DFT results

compound & symmetry & observed & theory & enthalpy of formation [eV atom⁻¹] \\
\hline
LaCrFe11 & Imm2 & - & r²SCAN & 0.09 \\
copper germanium telluride (Cu$_{2}$GeTe$_{3}$) & Cc & Cu2GeTe3 (phase not stated): formation enthalpy -92 kJ/mol (298 K, EMF) & r2SCAN+rVV10 & -0.10 \\